A neutral He interstitial in V2O5 (space group Cc) (28-atom cell, V-rich) was studied in r2SCAN+D3(BJ)-ATM, where its formation energy equals -0.03 eV.
orthorhombic Ag<sub>2</sub>BaGeS<sub>4</sub> (space group No. 23) was studied in rSCAN (remark: doubtful: it includes the strain energy of another functional's geometry), where its formation energy equals -0.93 eV/atom.
Pt substituting for Ir in IrCoCu2Al6 (space group P3m1) (1 in 4) was studied in vdW-DF, where its density of states within about 0.4 eV of the Fermi level equals 0.264 states/eV per atom.
Ti2IrGe2 (space group P4/mnc) was studied in DFT (LDA), where its density of states within about 0.4 eV of the Fermi level equals 0.691 states/eV per atom.